DFT results

According to r2SCAN with half a core hole, an O atom (of a hydroxyl; neighbours Ga at 1.88 Å (which has 4 O), In at 2.17 Å (5 O); H at 0.977 Å; 0.98 Å from the defect) at interstitial H (charge +1; as a hydroxyl; nearest metals Ga at 2.3 Å, Zn at 2.5 Å, In at 2.6 Å, Ga at 2.8 Å and Zn at 3.4 Å) in reduced-density amorphous InGaZnO4 (ρ = 5.24 g cm⁻³) (remark: such values missed their lab check; a learned potential made the glass; includes a lasting rearrangement of the glass) has an O K-edge XANES onset shift (same atom, with defect minus without) of 2.00 eV and a ΔE_centroid (O K-edge XAS, relative to the same atom without the defect) of 1.37 eV.